| compound | system | theory | remark | result |
|---|---|---|---|---|
| the reaction CH2CHC* → CHCHC* + H* on Rh(100) | - | optB88-vdW//rev-vdW-DF2 | not checked against measurements | surface reaction energy ΔE, each adsorbate in its own cell 0.20 eV |
| the reaction Al(Me-amd)(CH3)* → Al(CH3)* + Me-amd* on Al-terminated Ni2Al3(10-11) | Me-amd: N,N'-dimethylacetamidinate | optB88-vdW//rev-vdW-DF2 | this method puts whole depositions too far uphill | surface reaction energy ΔE, each adsorbate in its own cell 0.08 eV |
| rebonded SB step model of otherwise clean Si(001)-(2 × 1) | reaction GeH3* → GeH2* + H* (decomposition of an adsorbed fragment; the group's H moves to a surface Si atom that is two bonds from its site, and its Ge atom bonds to a surface Si atom that is bonded to its site) at two neighbouring rebonded atoms at a step's foot (Si-GeH3 and Si-H), surface cell area 4.73 nm² | r2SCAN+rVV10 | not checked against measurements; a bare dimer is flat rather than buckled in some state; its electronic state is in doubt; the steps were kept buckled, though a level form with spins is lower in some methods | reaction energy, E(products) − E(reactants) -0.83 eV |
| H-terminated Ge(110) except at the reaction site | reaction Si2H5* + H* → SiH2* + SiH4(g) (elimination from an adsorbed fragment; the group's SiH3 leaves with the other site's H) at two bonded surface atoms (Ge-Si2H5 and Ge-H), surface cell area 1.36 nm² | HSE06-D3(BJ)//r2SCAN+rVV10 | not checked against measurements; other bonds change too | E_rxn to fully separated products 1.79 eV; surface reaction energy excluding product desorption 1.53 eV; energy cost of desorbing the gaseous product from the surface 0.26 eV |
| clean Ta(110) | reaction C5H5* + H* → CpH (ligand's removal by adsorbed hydrogen; following CpH → C5H5* + H*), surface cell area 1.23 nm² | r2SCAN+rVV10 | not checked against measurements | E_rxn to fully separated products 4.57 eV; surface reaction energy excluding product desorption 1.02 eV; energy cost of desorbing the gaseous product from the surface 3.55 eV |
| a-Al3O3N | reaction Al-N + NH3 → Al-NH2 + H-N of one molecule with one Al-N bond, at one 1.88 Å bond picked for a low transition state and for a low product, with the attacked Al bonded to 4 O and 1 N, and the leaving N to 4 Al at angles of 89°, 109° and 110° to the bond | rev-vdW-DF2 on r2SCAN+rVV10 geometries | the same calculation in r2SCAN+rVV10 missed its lab check on reaction energies; a learned potential made the glass; other bonds change too; the search is unsure in glasses with a metal; the attacked bond doesn't fully break | ΔE_rxn (vs. free molecule + empty glass, negative = favourable) -0.90 eV |
| elementary step *SiBr2Cl → *SiBrCl + *Br on the Si/Ti-terminated (131) facet of TiSi2 (C54 structure, a < b < c) | - | optB88-vdW//rev-vdW-DF2 | not checked against measurements | surface reaction energy ΔE, each adsorbate in its own cell -1.15 eV |
| amorphous Si2N2O with 1.7 NH2, 3.4 OH and 3.4 NH per nm² | etch step (*NH)2(*O)Si(OH) + HCl(g) → (*NH)2SiCl(OH) + *OH (HCl breaking the Si-O back bond), at the Si that starts bonded to O at 1.62, O at 1.66, N at 1.70 and N at 1.73 Å, whose 1.66 Å bond breaks, 1.18 nm² cell | RPBE//r2SCAN+rVV10 | not checked against measurements; one patch of a glass that a learned potential made; one site of one small amorphous model; the surface is metastable, as it has a lower form | reaction energy from separated reactants to product at the most favorable site found 0.00 eV |